an O vacancy in amorphous InGaZnO4, 168-atom sample no. 8, Fermi level at the conduction band minimum, against ½O2
functional: DD-PBE0
remark: a learned potential made the glass; not checked against measurements
minimum formation energy among the sites for charge 0: 2.33 eV

AlO* → Al* + O* on Al-terminated RuAl(100)
functional: rev-vdW-DF2
remark: this method missed its lab check
activation energy from the adsorbed reactant: 1.21 eV